DFT results

crystal  space group  case  functional  remark  result
amorphous Al<sub>2</sub>O<sub>3</sub> with 7.2 OH per 100 Å² of surface  -  chlorotrimethylsilane adsorbed, 1.11 nm² supercell  transition-state theory on r²SCAN+rVV10  not checked against measurements; one patch of a glass that a learned potential made; the slab has a lower form  k<sub>B</sub> T² d ln k<sub>des</sub>/dT for molecular desorption at 250 °C 0.59 eV; log10 of the prefactor of molecular desorption in s⁻¹ at 250 °C 16.4; common logarithm of k<sub>des</sub> in s⁻¹ for the molecularly adsorbed species leaving intact at 150 °C 9.4; common logarithm of k<sub>des</sub> in s⁻¹ for the molecularly adsorbed species leaving intact at 250 °C 10.8; common logarithm of k<sub>des</sub> in s⁻¹ for the molecularly adsorbed species leaving intact at 350 °C 11.7; common logarithm of k<sub>des</sub> in s⁻¹ for the molecularly adsorbed species leaving intact at 450 °C 12.3
gaseous tBu-dad  -  name: 1,4-di-tert-butyl-1,4-diazabutadiene  ωB97M-V//ωB97X-D3(BJ)  not checked against measurements  anion VDE 0.59 eV
first transition state in the aqueous oxidation of the Si-H bond of SiH(GeH3)F-H (a cluster model of SiGe) by peracetic acid  -  3 further explicit waters, etchant at 1 mol/L, multistep oxidation; at this point: Si-O forms and H transfer  ωB97M-V/SMD//B3LYP-D4  -  Si-H WBO (bond to leaving group) 0.91; intrinsic atomic orbital partial charge on the central silicon atom 0.95 e; IAO charge on the leaving H -0.18 e; Wiberg index of the developing Si···O bond 0.31
single gas-phase pair of neutral In and Xe atoms  -  lowest electronic state found, head-on collision, vs. center-of-mass energy  scalar-relativistic Hartree-Fock  not checked against measurements  r<sub>min</sub> at 1000 eV 0.742 Å; r<sub>min</sub> at 3000 eV 0.532 Å
3R-MoS<sub>2</sub>  R3m, rhombohedral  B<sub>Mo</sub>  G0W0@r²SCAN + r²SCAN+rVV10 relaxation energies  a doubtful quasiparticle; not converged with the cell's size; not checked against measurements  (0/-) level relative to the valence band maximum 0.34 eV
Al(CH3CH(CH2)CH3)I adsorbed on Al-terminated θ-CuAl2(001)  -  -  rev-vdW-DF2  -  nearest-neighbor distance from adsorbate Al to surface Al 2.60 Å; d<sub>min</sub>(I–Al), adsorbate I to surface Al 2.79 Å; d(Al–C) in the adsorbate 2.00 Å; maximum C–C bond distance in the adsorbate 1.54 Å; d(Al–I) in the adsorbate 2.73 Å
amorphous indium gallium zinc oxide with an atomic ratio of In:Ga:Zn = 1:4:1  -  O atom (bonded to 3 Ga and 1 Zn at 1.84 to 2.29 Å), quenched, defect-free, sample ID 2  r²SCAN  such values missed their lab check; a learned potential made the glass; the sign means little, as η is near 1  NQCC C_Q for ¹⁷O 2.82 MHz; asymmetry parameter of the nuclear quadrupole interaction 0.92
reaction Ti(CH3)Cl3(g) + 5 Al(CH3)2Cl(g) + 7/2 H2(g) → TiAl(s) + 4 Al(CH3)Cl2(g) + 7 CH4(g)  -  -  RPBE//rev-vdW-DF2  this method missed its lab check, putting depositions too far uphill  ΔE<sub>elec</sub> of reaction -4.92 eV; ΔG<sub>rxn</sub> (200 °C, each gas at 1 bar) -4.50 eV; ΔG<sub>rxn</sub> (300 °C, each gas at 1 bar) -4.53 eV; ΔG<sub>rxn</sub> (400 °C, each gas at 1 bar) -4.54 eV